First-principles data

Ba6Lu2W3O18 (R-3m) by r2SCAN => vibrational contribution to the free energy at 50 K 56 meV per atom, vibrational contribution to the free energy at 100 K 53 meV per atom, vibrational contribution to the free energy at 200 K 39 meV per atom, vibrational contribution to the free energy at 298 K 17 meV per atom, vibrational contribution to the free energy at 600 K -88 meV per atom, vibrational contribution to the free energy at 1000 K -285 meV per atom
Li5ReO6 (C2/m) by r2SCAN => vibrational contribution to the free energy at 50 K 74 meV per atom, vibrational contribution to the free energy at 100 K 73 meV per atom, vibrational contribution to the free energy at 200 K 67 meV per atom, vibrational contribution to the free energy at 298 K 54 meV per atom, vibrational contribution to the free energy at 600 K -19 meV per atom, vibrational contribution to the free energy at 1000 K -171 meV per atom
Y3BiO3 (C2/m) by r2SCAN => vibrational contribution to the free energy at 50 K 45 meV per atom, vibrational contribution to the free energy at 100 K 41 meV per atom, vibrational contribution to the free energy at 200 K 26 meV per atom, vibrational contribution to the free energy at 298 K 1 meV per atom, vibrational contribution to the free energy at 600 K -115 meV per atom, vibrational contribution to the free energy at 1000 K -326 meV per atom
monoclinic Ga2CuAgTe2Se2 (C2) by r2SCAN+rVV10 => vibrational contribution to the free energy at 50 K 24 meV per atom, vibrational contribution to the free energy at 100 K 17 meV per atom, vibrational contribution to the free energy at 200 K -8 meV per atom, vibrational contribution to the free energy at 298 K -45 meV per atom, vibrational contribution to the free energy at 600 K -201 meV per atom, vibrational contribution to the free energy at 1000 K -468 meV per atom
IrSiS (P21/c) by r2SCAN => vibrational contribution to the free energy at 50 K 53 meV per atom, vibrational contribution to the free energy at 100 K 51 meV per atom, vibrational contribution to the free energy at 200 K 41 meV per atom, vibrational contribution to the free energy at 298 K 22 meV per atom, vibrational contribution to the free energy at 600 K -75 meV per atom, vibrational contribution to the free energy at 1000 K -261 meV per atom
monoclinic Ni3Ag4Sb2O10 (C2/m) by r2SCAN+U => vibrational contribution to the free energy at 50 K 61 meV per atom, vibrational contribution to the free energy at 100 K 59 meV per atom, vibrational contribution to the free energy at 200 K 47 meV per atom, vibrational contribution to the free energy at 298 K 28 meV per atom, vibrational contribution to the free energy at 600 K -67 meV per atom, vibrational contribution to the free energy at 1000 K -250 meV per atom
POF (P21) by r2SCAN+rVV10 => vibrational contribution to the free energy at 50 K 76 meV per atom, vibrational contribution to the free energy at 100 K 73 meV per atom, vibrational contribution to the free energy at 200 K 60 meV per atom, vibrational contribution to the free energy at 298 K 40 meV per atom, vibrational contribution to the free energy at 600 K -53 meV per atom, vibrational contribution to the free energy at 1000 K -230 meV per atom
orthorhombic yttrium tritelluride (YTe3) (Cmcm) by r2SCAN+rVV10 => vibrational contribution to the free energy at 50 K 18 meV per atom, vibrational contribution to the free energy at 100 K 12 meV per atom, vibrational contribution to the free energy at 200 K -17 meV per atom, vibrational contribution to the free energy at 298 K -57 meV per atom, vibrational contribution to the free energy at 600 K -224 meV per atom, vibrational contribution to the free energy at 1000 K -506 meV per atom
orthorhombic ordered Bi2Se1.5S1.5 (Pmc21) by r2SCAN+rVV10 => vibrational contribution to the free energy at 50 K 22 meV per atom, vibrational contribution to the free energy at 100 K 16 meV per atom, vibrational contribution to the free energy at 200 K -11 meV per atom, vibrational contribution to the free energy at 298 K -50 meV per atom, vibrational contribution to the free energy at 600 K -211 meV per atom, vibrational contribution to the free energy at 1000 K -484 meV per atom
orthorhombic barium metasilicate by r2SCAN => vibrational contribution to the free energy at 50 K 77 meV per atom, vibrational contribution to the free energy at 100 K 74 meV per atom, vibrational contribution to the free energy at 200 K 62 meV per atom, vibrational contribution to the free energy at 298 K 42 meV per atom, vibrational contribution to the free energy at 600 K -50 meV per atom, vibrational contribution to the free energy at 1000 K -227 meV per atom
2H delafossite silver indium oxide by r2SCAN => vibrational contribution to the free energy at 50 K 53 meV per atom, vibrational contribution to the free energy at 100 K 50 meV per atom, vibrational contribution to the free energy at 200 K 35 meV per atom, vibrational contribution to the free energy at 298 K 12 meV per atom, vibrational contribution to the free energy at 600 K -97 meV per atom, vibrational contribution to the free energy at 1000 K -298 meV per atom
cubic MnAg6GeS8 (F-43m) by r2SCAN => vibrational contribution to the free energy at 50 K 30 meV per atom, vibrational contribution to the free energy at 100 K 24 meV per atom, vibrational contribution to the free energy at 200 K 0.0 meV per atom, vibrational contribution to the free energy at 298 K -35 meV per atom, vibrational contribution to the free energy at 600 K -183 meV per atom, vibrational contribution to the free energy at 1000 K -439 meV per atom